According to r2SCAN molecular dynamics, the recoil ejection of N from the surface of initially adsorbate-free Mo(110) slab with N added at an areal density of 10.7 nm⁻² (T = 0 K, cell area A = 0.84 nm², E_recoil = 10.2 eV, outward and ⊥ surface, N bound to 3 substrate Mo atoms, height −0.33 Å relative to the topmost atom, single trajectory) has a kinetic energy of the N along the normal (at 47.65 fs) of 1.15 eV and a kinetic energy of the N along the normal (at 61.56 fs) of 0.75 eV.